When the Si_S defect in ordered GeSe₀.₇₅S₀.₂₅ (space group P-1) (an ordered alloy) is calculated with r2SCAN+rVV10, the minimum Si–Se interatomic distance in charge state +2 is 2.43 Å, the Si off-site displacement, q = +2 is 0.90 Å, the minimum Si–Ge interatomic distance in charge state 0 is 2.44 Å, the Si off-site displacement, q = 0 is 0.60 Å, the minimum Si–Ge interatomic distance in charge state -2 is 2.46 Å and the Si off-site displacement, q = -2 is 0.13 Å.